Relaxed structures from a DFT study of P on Si's site next to Zr on Si's site in SiO2 (P3221)

They can include metastable forms, forms that only their symmetry keeps from distorting, and reference structures, such as a clean host or a free molecule. Many lattices were held, and may come from another functional. Learned potentials proposed many of the starting structures, and made any amorphous part.

A supercell with the defect (96 O, 1 P, 46 Si and 1 Zr atoms, net moment 1 μB), relaxed in HSE06:
144
Lattice="-12.2981 4.2602 0 -2.4596 -12.7805 0 7.3788 4.2602 10.8321" pbc="T T T"
Si -6.049 -10.541 0.003
Si -8.543 -6.289 0.013
Si -6.085 -1.986 0.004
P -13.513 -5.812 0.084
Si -8.489 2.141 0.108
O -12.023 -6.604 0.463
O -4.587 -10.249 0.608
O -2.22 -6.016 0.575
O -4.614 -1.783 0.63
O -11.927 2.49 0.608
O -7.097 -6.014 0.66
O -9.565 -1.734 0.657
O -6.998 2.325 0.675
O -4.646 -6.769 1.118
O -2.124 -2.495 1.13
O -12.058 -2.441 1.127
O -9.513 -6.837 1.177
O -7.097 -2.485 1.159
O -4.525 1.676 1.19
O -2.069 -10.735 1.263
O -9.495 1.592 1.252
Si -11.009 -6.667 1.741
Si -3.604 -10.644 1.814
Si -6.077 -6.506 1.811
Si -1.226 -6.478 1.761
Si -8.556 -2.255 1.802
Si -3.576 -2.23 1.783
Si -5.984 1.885 1.838
Si -10.96 1.964 1.81
O -9.094 -3.641 2.415
O 0.735 -3.642 2.439
O -1.575 0.714 2.426
O -6.584 -7.876 2.487
O -1.722 -7.838 2.464
O -4.103 -3.571 2.495
O -6.513 0.522 2.506
O -11.378 -7.96 2.615
O -11.065 -5.353 2.693
O -5.967 -5.361 2.941
O -1.174 -5.348 2.913
O -3.453 -1.065 2.891
O 1.412 -1.145 2.94
O -3.645 -9.545 2.987
O -8.48 -1.152 2.976
O -5.922 3.03 2.963
Si -10.1 -4.316 3.48
Si -7.51 -8.569 3.613
Si -2.646 -8.456 3.633
Si -0.19 -4.274 3.594
Si -5.062 -4.215 3.62
Si -7.542 -0.018 3.625
Si -2.514 0.052 3.566
Si -9.973 4.226 3.671
O -8.539 -7.503 4.233
O -11.017 -3.2 4.196
O -8.47 1.157 4.22
O -3.563 -7.33 4.315
O -6.031 -3.099 4.271
O -1.078 -3.126 4.282
O -3.47 1.143 4.263
O 1.378 1.132 4.253
O -9.205 -5.023 4.619
O -1.701 -9.145 4.746
O 0.758 -4.951 4.71
O -1.54 -0.581 4.685
O -4.138 -4.825 4.79
O -6.667 -0.61 4.838
O -4.121 3.621 4.793
O -9.126 3.596 4.888
Si -8.613 -6.334 5.334
Si 1.272 -6.334 5.354
Si -6.08 -1.979 5.435
Si -1.078 -1.953 5.385
Si -8.544 2.206 5.447
Si -3.609 2.239 5.441
Si 1.289 2.264 5.402
Si -3.649 -6.201 5.463
O -7.142 -6.056 5.93
O -9.544 -1.87 5.96
O 0.381 -1.768 6.035
O -4.597 -1.688 5.989
O -2.189 -5.986 6.105
O -7.085 2.428 6.083
O -2.177 2.497 6.124
O 2.739 2.524 6.057
O 0.279 -6.781 6.546
O -7.112 5.992 6.548
O -4.683 -6.669 6.606
O 2.779 -2.601 6.61
O -7.053 -2.46 6.636
O -2.1 -2.344 6.559
O -4.634 1.701 6.571
O 0.293 1.761 6.565
Si -3.579 -2.163 7.149
Si -6.193 -6.522 7.158
Si -1.16 -6.523 7.224
Si 1.332 -2.276 7.24
Si -8.555 -2.218 7.19
Si -6.077 1.949 7.248
Si 3.749 2.016 7.211
Si -1.142 1.997 7.252
O -4.076 -3.551 7.774
O -4.194 4.83 7.753
O -1.681 -7.904 7.865
O -9.012 -3.596 7.883
O 0.777 -3.638 7.891
O -1.631 0.615 7.914
O 3.22 0.656 7.884
O -6.596 0.596 7.965
O -6.277 -5.434 8.341
O 3.681 -5.272 8.265
O -3.574 -1.071 8.342
O -1.065 -5.423 8.396
O 1.387 -1.129 8.375
O -6.012 3.088 8.388
O -1.058 3.106 8.416
O 3.877 3.142 8.358
Si 2.356 -8.514 9.02
Si -0.148 -4.276 9.045
Si 4.549 -4.134 9.001
Si -2.61 0.009 9.041
Si 2.266 0.05 9.033
Si -5.067 4.247 8.978
Si -0.137 4.263 9.043
Zr -5.246 -4.052 9.216
O 3.642 -2.879 9.469
O 1.302 1.191 9.636
O -5.981 5.392 9.646
O 1.408 -7.39 9.671
O -1.088 -3.134 9.676
O -6.387 -2.485 9.672
O -3.546 1.145 9.69
O -1.096 5.381 9.688
O -4.101 3.663 10.131
O 0.763 -4.906 10.22
O -1.732 -0.66 10.216
O 5.767 3.639 10.167
O 0.808 3.678 10.215
O 3.158 -0.491 10.268
O 5.141 -4.618 10.436
O -4.104 -4.958 10.465
Si 3.684 -1.925 10.782
Si 6.274 2.248 10.807
Si -3.631 2.289 10.824
